DFT results

Formula & Space group & Theory & Least pitch of two waveguides at 1310 nm [nm] \\
\hline
MgThSe3 & Cmcm & MPB, on r2SCAN with the gap of HSE06 & 1134 \\
ScIrS3 & R-3 & MPB, on r2SCAN with the gap of HSE06 & 856 \\
GaAl6Sb7 & R3 & MPB, on r2SCAN with the gap of HSE06 & 915 \\
CuSiB6 & Cmce & MPB, on r2SCAN with the gap of HSE06 & 920 \\
Pt7Hf6SnS28 & R-3 & MPB, on r2SCAN+rVV10 with the gap of HSE06 & 915 \\
ScSbS3 & Pnma & MPB, on r2SCAN with the gap of HSE06 & 1125 \\
Pt3B8S14 & P-3 & MPB, on r2SCAN+rVV10 with the gap of HSE06 & 1036 \\